Task: estimate the r2SCAN+D3(BJ)-ATM result for a hexagonal ScAg3Zn2(10-10) slab (P63/mmc, No. 194) (3.9 Å film) (remark: doubtful).
Answer: density of states within about 0.2 eV of the Fermi level 0.534 states/eV per atom

Q: What does SCAN+rVV10 give for a (0001) film of Pt3Zn2 (about 11 Å thick ({111} on the underlying cubic axes), with Ir for the outermost Pt)?
A: The density of states within about 0.2 eV of the Fermi level is 0.745 states/eV per atom.